Computed values

rev-vdW-DF2 run on solid Ir(C6H10)(C5H5) (C6H10 has SMILES C=CCCC=C), molecular crystal, space group Pc, 2 formula units per primitive cell, hypothetical packing copied from the Co analogue, an ordered model of a disordered crystal finished: ⟨Ir–C⟩ = 2.201 Å, nearest C–H distance between neighboring molecules = 2.64 Å, closest intermolecular H···H contact = 2.08 Å, closest intermolecular C···C contact = 3.51 Å, nearest Ir–C distance between neighboring molecules = 3.91 Å